Simulation summary

harmonic transition-state theory on r²SCAN+rVV10//rev-vdW-DF2 run on the reaction CH2CCHC* → CH2C* + CHC* on Si-terminated PtSi(011) (axes b < a < c) (remark: the same calculation in rev-vdW-DF2 missed its lab check on barriers) finished: log10(k_1/s⁻¹), forward step, T = 200 °C = -4.3, log10(k_1/s⁻¹), forward step, T = 300 °C = -0.9, log10(k_1/s⁻¹), forward step, T = 400 °C = 1.4
rev-vdW-DF2 run on Al(N(CH3)2)2* + TiF4* → Al(N(CH3)2)2F* + TiF3* on the Al-terminated γ-TiAl(110) surface (remark: this method puts whole depositions too far uphill) finished: energy change of the surface reaction, each species adsorbed on its own = 0.38 eV